Computed values

When CaLaCu3 in Cmcm, orthorhombic is calculated with r²SCAN, the calcium electric field gradient (Vzz) is -0.70 ×10²¹ V/m², the EFG asymmetry (Ca) is 0.22, the Ca quadrupolar coupling magnitude is 0.690 MHz, the highest zero-field quadrupole resonance frequency of the Ca nuclei is 0.147 MHz, the lanthanum electric field gradient (Vzz) is -1.99 ×10²¹ V/m² and the EFG asymmetry (La) is 0.25. When LaZn3Ge in Cmcm, orthorhombic is calculated with r²SCAN, the formation enthalpy is -0.53 eV atom⁻¹. We ran r²SCAN+rVV10 on cubic K2TeCl6 in Fm-3m and found that its elastic modulus c11 is 28.2 GPa, its elastic modulus c12 is 14.3 GPa and its elastic modulus c44 is 11.4 GPa. When double perovskite La2CoIrO6 is calculated with r²SCAN+U, the site-resolved magnetic moment (Co) is 2.60 μB and the site-resolved magnetic moment (Ir) is 0.49 μB. When ordered Mg0.75Zn0.25Cu2 in R3m, rhombohedral is calculated with r²SCAN, the spectral extent of optical hyperbolicity is 0.00 eV and the mean imaginary part of the interband dielectric function from 800 to 2500 nm is 27. When Pt6CuIn in P4/mmm is calculated with r²SCAN, the reflectance at a wavelength of 450 nm is 61 %, the reflectance at a wavelength of 550 nm is 64 %, the reflectance at a wavelength of 633 nm is 66 % and the reflectance at a wavelength of 650 nm is 66 %. When NaTlP2O6 in C2/c, monoclinic is calculated with r²SCAN, the calculated Eg is 4.64 eV. When Cr7Mn in R-3m, rhombohedral is calculated with r²SCAN, the logarithmic volume derivative of the magnetic moment is 1.65 and the bulk modulus (K) is 81.9 GPa.